Within hybrid DFT (HSE06), oxygen atom at a regular site near the amorphous Al2O3/amorphous InGaZn4O7 interface (1.0 Å into the amorphous InGaZn4O7 from interface 1, total charge +1, reaction: among the atoms of O-H, a step that breaks Zn-O and O-H and forms In-O and O-H) (remark: one path at one site in one model; not checked against measurements) is found to have a ΔE = E_final − E_initial of 0.69 eV.
Within rev-vdW-DF2, atomic O adsorbed on Si-terminated Mo5Si3(110) is found to have a shortest O-Si distance (adsorbate O, surface Si) of 1.75 Å and a shortest O-Mo distance (adsorbate O, surface Mo) of 2.11 Å.